Simulation summary

r2SCAN meta-GGA predicts that a (100)-oriented surface of ThRh2B2C (space group No. 139) (film thickness 7.7 Å) has an E_surf of 2.27 J/m2. HSE06 hybrid DFT predicts that the (010) surface of Ba3Mg2As4 (space group C2/m) (9.1 Å film) (remark: doubtful: it includes the strain energy of another functional's geometry) has an E_surf of 0.74 J/m2. r2SCAN meta-GGA predicts that the (10-10) surface of PdPtGe (space group P63mc) (14.2 Å film) has an E_surf of 1.72 J/m2. PET-OMat-S (machine-learned potential) gives a (100)-oriented surface of KNaMoO2F4 (space group No. 129) (film thickness 6.0 Å) an E_surf of 0.19 J/m2. r2SCAN+rVV10 predicts that the (100) surface of YNiP2 (space group I-4m2) (5.7 Å film) has an E_surf of 1.91 J/m2. HISS gives a (100)-oriented surface of Ca2Pd3 (space group No. 127) (film thickness 10.5 Å) (remark: doubtful: it includes the strain energy of another functional's geometry) an E_surf of 0.88 J/m2. DFT-LDA predicts that a (010)-oriented surface of IrNi5Zn6 (space group No. 65) (film thickness 12.2 Å) (remark: doubtful: it includes the strain energy of another functional's geometry) has an E_surf of 2.53 J/m2. r2SCAN meta-GGA gives a (100)-oriented surface of ordered Mg0.5Zn0.5O (space group No. 115) (film thickness 14.6 Å) an E_surf of 1.33 J/m2. rigid-ion Morse (force field) predicts that a (100)-oriented surface of ordered Ba0.5Sr0.5ZrO3 (space group No. 121) (film thickness 5.8 Å) has an E_surf of 1.78 J/m2. r2SCAN+D3(BJ)+SOC predicts that a (100)-oriented surface of BeCd4Te5 (space group No. 44) (film thickness 6.7 Å) (remark: doubtful: it includes the strain energy of another functional's geometry) has an E_surf of 0.39 J/m2. r2SCAN meta-GGA predicts that a (110)-oriented surface of MnSn4Te5 (space group No. 79) (film thickness 13.8 Å) (remark: not the ground state) has an E_surf of 0.22 J/m2. MACE-MPA-0 (machine-learned potential) gives a (110)-oriented surface of FeIr2Rh (space group No. 25) (film thickness 8.7 Å) (remark: not the ground state) an E_surf of 2.18 J/m2. HSE06 hybrid DFT gives a (100)-oriented surface of Sr2IrO3 (space group No. 71) (film thickness 3.6 Å) (remark: doubtful: it includes the strain energy of another functional's geometry) an E_surf of 0.93 J/m2. rMS-RPBEl predicts that the (100) surface of CrFe2Pd8 (space group C2/m) (13.2 Å film) (remark: not the ground state; doubtful: it includes the strain energy of another functional's geometry) has an E_surf of 1.81 J/m2. rVV10 predicts that a (100)-oriented surface of HfTi2Al2 (space group No. 127) (film thickness 14.7 Å) (remark: doubtful: it includes the strain energy of another functional's geometry) has an E_surf of 2.13 J/m2. HSE06 hybrid DFT predicts that a (110)-oriented surface of ordered W0.5Mo0.5Pt2 (space group No. 123) (film thickness 3.9 Å) (remark: doubtful: it includes the strain energy of another functional's geometry) has an E_surf of 2.54 J/m2.